binary-encounter-Bethe (BEB) theory on G0W0 levels//ωB97X-D3(BJ) predicts that gaseous CFCl2 (name: dichlorofluoromethyl radical) (remark: not checked against measurements) has an electron-impact TICS at 10 eV of 0.0314 Å², an electron-impact TICS at 12 eV of 0.154 Å², an electron-impact TICS at 15 eV of 0.905 Å², an electron-impact TICS at 20 eV of 2.76 Å², an electron-impact TICS at 30 eV of 5.71 Å² and an electron-impact TICS at 50 eV of 8.40 Å². binary-encounter-Bethe (BEB) theory on G0W0 levels//ωB97X-D3(BJ) predicts that gaseous IrOCl (name: chlorooxoiridium) (remark: not checked against measurements) has an electron-impact TICS at 10 eV of 0.0142 Å², an electron-impact TICS at 12 eV of 0.460 Å², an electron-impact TICS at 15 eV of 1.60 Å², an electron-impact TICS at 20 eV of 3.97 Å², an electron-impact TICS at 30 eV of 7.15 Å² and an electron-impact TICS at 50 eV of 9.78 Å². binary-encounter-Bethe (BEB) theory on G0W0 levels//ωB97X-D3(BJ) gives gaseous RuF2(CO) (name: carbonyldifluororuthenium) (remark: not checked against measurements) an electron-impact TICS at 10 eV of 0.00796 Å², an electron-impact TICS at 12 eV of 0.197 Å², an electron-impact TICS at 15 eV of 0.896 Å², an electron-impact TICS at 20 eV of 2.85 Å², an electron-impact TICS at 30 eV of 6.08 Å² and an electron-impact TICS at 50 eV of 9.18 Å². binary-encounter-Bethe (BEB) theory on Hartree-Fock orbitals with an ωB97M-V threshold gives gaseous La(OEt)3 (name: triethoxolanthanum) (remark: not checked against measurements) an electron-impact TICS at 10 eV of 0.236 Å², an electron-impact TICS at 12 eV of 1.11 Å², an electron-impact TICS at 15 eV of 3.31 Å², an electron-impact TICS at 20 eV of 8.73 Å², an electron-impact TICS at 30 eV of 16.9 Å² and an electron-impact TICS at 50 eV of 24.4 Å².